Calculated properties

formula & system & method & remark & result \\
\hline
Sn at the Σ9 (114)[1-10] symmetric tilt grain boundary in fcc Rh & substituting for Rh on the boundary plane, one solute atom per 1.23 nm² & r²SCAN & this method missed its lab check & E_seg relative to a substitutional site in bulk Rh (negative if bound) -0.18 eV \\
Mo at the Rh(111)/TaN(0001) coincidence interface with Ta-terminated WC-type TaN & solute at the most compressed of the Rh sites, 1.00 nm² of interface per solute, matching 16:13 surface unit cells, rotated 13.9°, TaN at 1.5% and 1.5% strain & r²SCAN & not checked against measurements; an idealized interface, with no sites tried inside the TaN & E_seg relative to a substitutional site in bulk Rh (negative if bound) 0.31 eV \\
interfacial Zr in the Rh(111)/N-TiN(111) coincidence interface (N-terminated TiN) & substitution at the most open Rh site, coverage one solute per 1.00 nm², 16 and 13 surface cells matched, relative rotation 13.9°, TiN strained -0.4% and -0.4% & r²SCAN & not checked against measurements; an idealized interface, with no sites tried inside the TiN & E_seg relative to a substitutional site in bulk Rh (negative if bound) -0.09 eV \\
Ag at the coincidence-lattice interface between Rh(111) and Si-terminated 3C-SiC(111) & solute at the most compressed of the Rh sites, 0.75 nm² of interface per solute, matching 4:3 surface unit cells, rotated 30°, SiC at 0.7% and 0.7% strain & r²SCAN & not checked against measurements; an idealized interface, with no sites tried inside the SiC & E_seg relative to a substitutional site in bulk Rh (negative if bound) -0.09 eV \\
P at the coincidence interface of Rh(111) with Ti(0001) & substituting on the most open Rh site, one solute atom per 1.00 nm², matched at 16:13 surface cells, rotated by 13.9°, Ti strained by 1.6% and 1.6% & r²SCAN & not checked against measurements; an idealized interface, with no sites tried inside the Ti & E_seg relative to a substitutional site in bulk Rh (negative if bound) -0.10 eV \\
Al at the coincidence-site interface formed by Rh(111) and wurtzite-type AlN(000-1) with N termination & 1 solute per 0.75 nm², 4:3 surface unit cell match, twist angle 30°, AlN strain -0.1% and -0.1% & r²SCAN & not checked against measurements; an idealized interface, with no sites tried inside the AlN & min E_seg vs. substitutional solute in bulk Rh (E_seg < 0: segregation favored) -0.25 eV \\
silver at the coincidence-lattice interface of rhodium (111) with the aluminum-terminated (0001) face of α-phase Al2O3 & 1 solute per 0.75 nm², 3:1 surface unit cell match, twist angle 30°, Al2O3 strain -2.2% and -2.2% & GGA-PBEsol & not checked against measurements; an idealized interface, with no sites tried inside the Al2O3; the cell's two interfaces act on each other across the thin layer & min E_seg vs. substitutional solute in bulk Rh (E_seg < 0: segregation favored) -0.37 eV \\